Within r²SCAN, CoFe$_{14}$Cr in #65 is found to have a per-atom electron population of the occupied Cr(3d) states of 5.0, an occupied Cr 3d band center relative to the Fermi level of -3.31 eV, a per-atom electron population of the occupied Fe(3d) states of 6.8, an occupied Fe 3d band center relative to the Fermi level of -2.48 eV, a per-atom electron population of the occupied Co(3d) states of 7.8 and an occupied Co 3d band center relative to the Fermi level of -2.70 eV.
C$_{14}$H$_{20}$N$_{2}$S$_{2}$ in #2 was studied in HSE, where its calculated minimum vertical gap between the valence and conduction bands equals 4.19 eV and its calculated energy gap including spin-orbit interaction equals 4.07 eV.
Within r²SCAN+rVV10 shifted to the HSE06 gap, BaB$_{2}$S$_{4}$ in #167 is found to have a refractive index for 589 nm light polarised normal to the c axis of 2.32 and a refractive index for 589 nm light polarised parallel to the c-axis of 1.90.
Within r²SCAN, SnPdLa in #189 is found to have a rigidity modulus of 41.0 GPa, a Young's modulus of 106 GPa, a negative ratio of transverse to axial strain of 0.30, a density of 8.38 g/cm³, a bulk modulus (K) of 87.4 GPa and an elastic anisotropy (universal index) of 0.11.